Fm-3m Pd(111) on I4/m Nb21S8(110) by r2SCAN+rVV10 -> work of separation W_sep 4.69 J m-2, shortest nearest-neighbour distance across the interface 2.38 Å, work function of Pd minus that of Nb21S8 1.69 eV
GaSe(0001) (P63/mmc)/TeO2(101) (P41212) stack, coincidence cell 2 by r2SCAN+rVV10 -> work of separation W_sep 0.233 J m-2, shortest nearest-neighbour distance across the interface 3.30 Å, interfacial dipole energy -0.0379 eV
CaAg(010) (Cmcm)/Cu(111) (Fm-3m) stack by r2SCAN+rVV10 -> work of separation W_sep 2.00 J m-2, shortest nearest-neighbour distance across the interface 2.62 Å, work function of CaAg minus that of Cu -2.04 eV
Cmcm NiB(110) on I41/a CaWO4(001) by r2SCAN+rVV10 -> shortest nearest-neighbour distance across the interface 1.98 Å, interfacial dipole energy 0.721 eV
vertical BiOCl/Bi2Te2Se heterostructure of monolayers by r2SCAN+rVV10 -> interlayer binding energy 11.8 meV/Å^2, separation between the two sheets 3.49 Å, interface dipole potential step -0.0456 eV
SrN2O6(100) (Pa-3) on top of ZnS(100) (F-43m) by r2SCAN+rVV10 with HSE06 band edges -> valence-band edge of SrN2O6 above that of ZnS -3.20 eV, conduction-band edge of SrN2O6 above that of ZnS -0.823 eV
NbSe3(10-1) (P21/m)/Cu(110) (Fm-3m) stack by r2SCAN+rVV10 -> work of separation W_sep 1.17 J m-2, shortest nearest-neighbour distance across the interface 2.43 Å, work function of NbSe3 minus that of Cu 0.186 eV
P63mc ZnO(10-10) on Pmn21 Ag3PS4(110) by r2SCAN+rVV10 -> work of separation W_sep 0.752 J m-2, shortest nearest-neighbour distance across the interface 2.23 Å, interfacial dipole energy -0.104 eV
PaN(111) (Fm-3m)/YPO4(100) (I41/amd) stack by r2SCAN+rVV10 (remark: this method failed a lab check: work of separation) -> work of separation W_sep 1.32 J m-2
Mo(110) on Sc2O3(110) (bixbyite structure) by r2SCAN+rVV10 with HSE06 band edges -> n-type Schottky barrier height 1.45 eV
AlInP2(112) (P-4m2) [zincblende (110)] on top of LaVO4(010) (P21/c) by r2SCAN+rVV10 with HSE06 band edges -> valence-band edge of AlInP2 above that of LaVO4 3.35 eV, conduction-band edge of AlInP2 above that of LaVO4 0.423 eV
RuSi2 (space group No. 64) by r2SCAN meta-GGA -> E_f -0.57 eV/atom; vs observed: RuSi2 (phase not stated): formation enthalpy = -16 kcal/mol (298 K)
ordered Mg0.2Zn0.8Se (space group No. 82) by HSE06 hybrid DFT -> computed VBM–CBM gap 2.65 eV
Zn2Sn2As3N (201) surface (space group No. 5) by r2SCAN meta-GGA -> surface energy 0.71 J m-2
TiN(100) (Fm-3m)/RuGe(100) (P213) Schottky contact by r2SCAN+rVV10 with HSE06 band edges (remark: this method failed a lab check: a barrier's change between two metals on one substrate) -> n-type Schottky barrier height 0.355 eV, p-type Schottky barrier height 0.195 eV
NaBr(100) (Fm-3m)/ZnIn2Se4(100) (I-4) stack by r2SCAN+rVV10 -> work of separation W_sep 0.163 J m-2, shortest nearest-neighbour distance across the interface 3.11 Å, interfacial dipole energy -0.0410 eV